First-principles data

With DFT-r2SCAN, we obtain for Zr3Ni (P4/mmm) a ρ0λ within the basal plane of 12.49 10⁻¹⁶ Ω m² and a ρ × λ parallel to the c axis of 12.45 10⁻¹⁶ Ω m².